Simulation summary

Within PBEsol, the band of the O-H stretch of hydrogen-bonded OH bonded to Si (one mode per cell) at the reacting site before the step O-H* + (O)2MoCl3* → (O)3MoCl2* + HCl (earlier: MoCl5 binds at O-H and loses Cl as HCl, then the grafted group loses Cl as HCl to another O-H) on amorphous SiO$_{2}$ surface with 4.1 OH groups per nm² (in-plane cell area of 1.5 nm²) (remark: not checked against measurements; one small patch, and a learned potential made the glass) is found to have an absolute IR intensity A per cell (E-field perpendicular to the surface) of 45 km/mol.